First-principles data

formula  case  theory  remark  result
4H-SiC(0001):OH (1 OH per top Si)  band of the Si-O stretch of OH bonded to Si (the higher in wavenumber of 2 such; one mode per cell) at the reacting site before the step O-H* + Hf(NMe2)4 → O-Hf(NMe2)3* + HNMe2, 1.0 nm² per periodic cell  r2SCAN+rVV10  not checked against measurements; an idealized termination  surface-normal component of the infrared intensity per cell 230 km/mol
otherwise H-covered Si(110)  band of the wag of SiH2 bonded to C and Ge (mixed with the rock of CH3 bonded to Si; Si-C stretch of CH3 bonded to Si; one mode per cell) at the reacting site after the step SiH3CH3(g) → SiH2CH3* + H* (at two bonded surface atoms (bare Ge and bare Ge)), 1.3 nm² cell  PBEsol  not checked against measurements; the product may have lower forms; rough, from few k-points  infrared band strength per cell, summed over the two in-plane axes 16 km/mol
a-InGaZnO4 surface at a coverage of 6.9 OH/nm²  band of the symmetric C-H stretch of CH3 bonded to C (one mode per cell) at the reacting site after the step O-H* + ZnEt2 → O-ZnEt* + C2H6, 1.2 nm² per periodic cell  rev-vdW-DF2  not checked against measurements; one small patch, and a learned potential made the glass; the product may have lower forms  surface-normal component of the infrared intensity per cell 7.3 km/mol
(10-10) face of AlN whose topmost Al atoms each carry one OH and whose topmost N atoms each carry one H  band of the bend of OH bonded to Al and Hf (the higher in wavenumber of 2 such; one mode per cell) at the reacting site after the step O-H* + HfCl4 → O-HfCl3* + HCl, 0.9 nm² per periodic cell  HSE06-D3(BJ)  not checked against measurements; this method's intensities are noisy here, and weak ones by twofold or more; the product may have lower forms  surface-normal component of the infrared intensity per cell 60 km/mol
pristine Rh(111)  band of the symmetric N-H stretch of NH2 bonded to N and Rh (one mode per cell) at the reacting site after the step N2H4 → NHNH2* + H* (N2H4 dissociates at a bond to H), 1.0 nm² per periodic cell  PBEsol  not checked against measurements; the product may have lower forms  surface-normal component of the infrared intensity per cell 0.0 km/mol
SiO2(101) (α-cristobalite, 4.9 single silanols/nm²)  band of the torsion of OH bonded to Hf (mixed with the motion of the slab's own bonds; one mode per cell) at the reacting site after the step O-Hf(C5H5)2Cl* + H2O → O-Hf(C5H5)2(OH)* + HCl (earlier: HfCp2Cl2 binds at O-H and loses Cl as HCl), 1.6 nm² per periodic cell  r2SCAN+rVV10  not checked against measurements; the product may have lower forms; less sure, as it couples to atoms that were held  surface-normal component of the infrared intensity per cell 15 km/mol
β-Si3N4(10-10) with 4.5 NH2 and 4.5 NH per nm²  band of the twist of NH2 bonded to Hf and Si (mixed with the wag of NH2 bonded to Hf and Si; one mode per cell) at the reacting site after the step N-H* + HfCl4 → N-HfCl3* + HCl, 1.3 nm² cell  PBEsol  not checked against measurements; the product may have lower forms  surface-normal component of the infrared intensity per cell 18 km/mol
SH/H-terminated Ge(100)-(2×1) (one of each per dimer, all SH on the same side of the dimer row)  band of the bend of SH bonded to Ge (the lower in wavenumber of 2 such; one mode per cell) at the reacting site before the step S-H* + HfCl4 → S-HfCl3* + HCl, 1.3 nm² per periodic cell  PBEsol  not checked against measurements  surface-normal component of the infrared intensity per cell 0.0 km/mol
Ru(0001) with 0.25 ML of O in hcp hollows, (2×2)  band of the skeletal bend at N bonded to two C and two Ru (mixed with the motion of the slab's own bonds; the 3rd highest in wavenumber of 3 such; one mode per cell) at the reacting site after the step Ti(NMe2)4 → Ti(NMe2)3* + NMe2*, 1.0 nm² per periodic cell  rev-vdW-DF2  not checked against measurements; the product may have lower forms  surface-normal component of the infrared intensity per cell 0.2 km/mol
(001) facet of monoclinic HfO2 hydroxylated to 7.6 bridging OH sites per nm²  band of the Mo-Cl stretch of Cl bonded to Mo (one mode per cell) at the reacting site before the step O-H* + O-MoO2Cl* → (O)2MoO2* + HCl (earlier: MoO2Cl2 binds at O-H and loses Cl as HCl), 1.1 nm² per periodic cell  rev-vdW-DF2  not checked against measurements; less sure, as it couples to atoms that were held  surface-normal component of the infrared intensity per cell 0.6 km/mol
pristine Mo(110)  band of the symmetric Mo-O stretch of O bonded to C and two Mo (mixed with the Mo-C stretch of C bonded to Co, three Mo and O; one mode per cell) at the reacting site after the step CoCp(CO)2 → Co(C5H5)(CO)* + CO*, 1.1 nm² per periodic cell  PBEsol  not checked against measurements; the product may have lower forms  surface-normal component of the infrared intensity per cell 1.0 km/mol
pristine Cu(111)  band of the bend of CH bonded to two C and Cu (mixed with the bend of CH bonded to two C; the 3rd highest in wavenumber of 8 such; 2 modes per cell) at the reacting site after the step RuCp2 → Ru(C5H5)* + C5H5*, 0.9 nm² per periodic cell  rev-vdW-DF2  not checked against measurements; the product may have lower forms  surface-normal component of the infrared intensity per cell 0.0 km/mol
hydroxylated α-Al2O3(0001) slab bearing 15.3 bridging OH per square nanometer of surface  band of the rock of CH3 bonded to Al (mixed with the bend of OH bonded to two Al; antisymmetric Al-C stretch of CH3 bonded to Al; the 3rd highest in wavenumber of 3 such; 7 modes per cell) at the reacting site after the step O-SiMe3* + Al2Me6 → O-Al2Me5* + SiMe4 (earlier: SiMe3(NMe2) binds at O-H and loses NMe2 as HNMe2), 1.4 nm² per periodic cell  PBEsol  not checked against measurements; the product may have lower forms; less sure, as it couples to atoms that were held  surface-normal component of the infrared intensity per cell 7.2 km/mol
H/Si0.5Ge0.5(100)-(2×1) with two H per dimer (one on each atom)  band of the umbrella of CH3 bonded to N (3 modes per cell) at the reacting site after the step Si-H* + Hf(NEtMe)4 → Si-Hf(NEtMe)3* + HNEtMe, 1.2 nm² per periodic cell  PBEsol  not checked against measurements; one random arrangement of the alloy; the product may have lower forms; rough, from few k-points  infrared band strength per cell, summed over the two in-plane axes 52 km/mol
TiN(111) with a full layer of NH in place of the next N layer  band of the bend of NH bonded to three Ti (the 3rd highest in wavenumber of 3 such; 11 modes per cell), 0.9 nm² per periodic cell  PBEsol  not checked against measurements; an idealized termination  surface-normal component of the infrared intensity per cell 0.0 km/mol
pristine Ir(111)  band of the bend of CH bonded to two C and Ir (mixed with the C-C stretch of CH bonded to two C and Ir; bend of CH bonded to two C and Ru; the 3rd highest in wavenumber of 5 such; 2 modes per cell) at the reacting site after the step RuCp2 → Ru(C5H5)* + C5H5*, 1.0 nm² per periodic cell  r2SCAN+rVV10  not checked against measurements; the product may have lower forms  surface-normal component of the infrared intensity per cell 0.2 km/mol